Calculated properties

Within DFT (LDA), Mn substituting for Ru in RuPd7 (space group Fm-3m) (1 in 4) (remark: doubtful: it includes the strain energy of another functional's geometry) is found to have a substitution energy of 0.31 eV. A Ba substitutional on La (Ba_La) in MgLaIr2Ge2 (space group P-3m1, no. 164) (substitution level 1/6) was studied in PET-OMat-S (machine-learned potential), where its substitution energy equals 1.32 eV. Within optB88-vdW, a Sb substitutional on Ru (Sb_Ru) in BaSrRu2O6 (space group I-42m, no. 121) (substitution level 1/6) (remark: doubtful: it includes the strain energy of another functional's geometry) is found to have a substitution energy of 0.30 eV. W substituting for As in Cu3AsS2Se2 (space group Fmm2) (1 in 4) was studied in DFT-HSE06 (remark: doubtful: a missing or small moment may come from starting with too little spin, or none), where its substitution energy equals -0.01 eV. A Ni substitutional on Mg (Ni_Mg) in MgO (magnesia) (substitution level 1/27) was studied in DFT-r2SCAN, where its substitution energy equals 3.57 eV. Cd substituting for Al (site 1 of 2) in GaAl3As4 (space group I-42m) (1 in 12) was studied in PBEsol+D3(BJ) (remark: doubtful: it includes the strain energy of another functional's geometry), where its substitution energy equals 1.59 eV. Within DFT-r2SCAN, a N substitutional on S (N_S) (site 2 of 3) in a sheet of ordered SnS1.5Te0.5 (substitution level 1/18) is found to have a substitution energy of 2.29 eV. A Pd substitutional on Cu (Pd_Cu) in MgTiCu4In2 (space group P4/mmm, no. 123) (substitution level 1/16) was studied in DFT (LDA) (remark: doubtful: it includes the strain energy of another functional's geometry), where its substitution energy equals -1.16 eV.